Simulation summary

PBEsol gives an isolated Nb adatom on the clean p(2×2) buckled-dimer Si(100) surface (remark: the same calculation in r2SCAN+rVV10 missed its lab check on barriers; assumes that the spin changes freely along the path) a lowest-barrier direction's hop activation energy of 2.199 eV.
PBEsol on HSE06 geometries predicts that the complex formed by a vacant O site and La incorporated on the Hf sublattice in ordered Hf0.5Zr0.5O2 (space group Pc) (polar orthorhombic phase, Hf and Zr in alternate (001) planes, charge +2, spin 1/2, on the O site with 2 Hf and 1 Zr at a mean 2.11 Å, about C1 symmetry) (remark: the defect's images may have set the spin's place) has a net unpaired spin on all hafnium atoms combined of -0.02 electrons, a net unpaired spin on all lanthanum atoms combined of 0.01 electrons, a net unpaired spin on all oxygen atoms combined of 1.02 electrons and a net unpaired spin on all zirconium atoms combined of -0.01 electrons.
r2SCAN predicts that an O atom (bonded to 1 In, 2 Ga and 1 Zn; 3.33 Å from the defect) at interstitial H (charge +1; as a hydroxyl; nearest metals Ga at 2.4 Å, Zn at 2.5 Å, Ga at 2.8 Å, Zn at 2.9 Å and Ga at 3.1 Å) in amorphous In-Ga-Zn-O (In:Ga:Zn = 3:2:1) (remark: such values missed their lab check; a learned potential made the glass) has a ¹⁷O QCC (C_Q) of -2.19 MHz and an electric field gradient asymmetry parameter of 0.68.
r2SCAN+rVV10//rev-vdW-DF2 predicts that the reaction CH3* → CH2* + H* on Si-terminated NbSi2(10-12) precovered with 7.8 CH3 per nm² (1.53 nm² cell) (remark: not checked against measurements; the surface itself rearranges; the layer rearranges into a higher form than its reference, and a lower one may exist; an adsorbed state may be short-lived; may include a further rebuilding of the surface) has a reaction energy for separately adsorbed reactants and products of -0.28 eV.
rev-vdW-DF2//r2SCAN+rVV10 predicts that the reaction Sr(CF3COO)* + F* → Sr vacancy + SrF(CF3COO)(g) at a top Sr atom (originally bonded to 7 F) on (111) surface of SrF2 (1.29 nm² cell) (remark: not checked against measurements) has a ΔE_des of the etch product of 5.75 eV.
ωB97M-V/SMD//B3LYP-D4 with 12 explicit outer waters predicts that [Pb(C6H6O7)(H2O)5] in aqueous solution (pentagonal pyramidal, singlet, ligand bound by 1 carboxyl O, protonated at alcohol O and carboxyl O; ligand, in any protonation state: citrate) has a net IAO charge on the outer-sphere waters of -0.14 e.
RPBE//r2SCAN+rVV10 predicts that the etch reaction LiF(s) + CF3COOH(g) → Li(CF3COO)(g) + HF(g) of bulk LiF (space group Fm-3m) (remark: only r2SCAN+rVV10 has a lab check's verdict) has an overall energy of reaction per atom etched of 1.77 eV.
HSE06 on r2SCAN geometries gives a Zn atom (neighbours O at 1.90, 1.91, 2.04, 2.19 and 2.43 Å; nearest metal Zn at 2.58 Å; 2.49 Å from the defect) at interstitial H (charge +1; as a hydroxyl; nearest metals Zn at 2.4 Å, Zn at 2.5 Å, In at 2.5 Å, Ga at 2.7 Å and In at 2.7 Å) in amorphous In-Ga-Zn-O (In:Ga:Zn = 2:1:3) (remark: such values missed their lab check; a learned potential made the glass; includes a lasting rearrangement of the glass) a ⁶⁷Zn quadrupolar coupling constant C_Q of 28.9 MHz and an electric field gradient asymmetry parameter of 0.67.